First-principles data

CsCl-type InPd by r2SCAN+rVV10 => G 38 GPa, Young's modulus E 104 GPa
Al3SiCN3 (P3m1) by r²SCAN => E<sub>form</sub> -1.27 eV per atom
Ti<sub>2</sub>PbBaO<sub>6</sub> (No. 107) by Meep, on r2SCAN with the gap of HSE06 => wire-grid ER (248 nm) 13.9 dB, transmittance of the wire-grid polarizer at 248 nm 52 %
Na5(CN2)2(N3) (I4/mmm) by r²SCAN => ε(0) 6.8